Calculated properties

r²SCAN+rVV10//rev-vdW-DF2 run on CH₂C(C)N* → CH₂CC* + N* on the Si-terminated (101̄1) surface of hexagonal MoSi₂ (remark: not checked against measurements) finished: ΔE_r (each adsorbed species calculated separately) = 0.89 eV